{"formula": "B2 VRu", "sg": "Pm-3m", "case": "-1% biaxial strain in the (111) plane", "xc": "PET-OMAD-S (machine-learned potential)", "E_strain [meV per atom]": 3.364, "average in-plane stress (σxx + σyy)/2 (tensile > 0) [GPa]": -4.099}